r2SCAN predicts that an Ag dopant on an Al site in CuAl2 (I4/mcm) (remark: not checked against measurements) has a relative formation energy of Ag (most stable site = 0) under extreme Cu-rich conditions, at which a native defect forms at no energy cost of 0.00 eV, a relative formation energy of Ag (most stable site = 0) under extreme Al-rich conditions, at which a native defect forms at no energy cost of 0.49 eV and a formation energy above that of the most favorable Ag site, for chemical potentials at the middle of their allowed range of 0.00 eV.
r2SCAN gives Ag on Al's site in Al3Sc (Pm-3m) (remark: not checked against measurements) a relative formation energy of Ag (most stable site = 0) under extreme Al-rich conditions, at which a native defect forms at no energy cost of 0.00 eV, a relative formation energy of Ag (most stable site = 0) under extreme Sc-rich conditions, at which a native defect forms at no energy cost of 0.00 eV and a formation energy above that of the most favorable Ag site, for chemical potentials at the middle of their allowed range of 0.00 eV.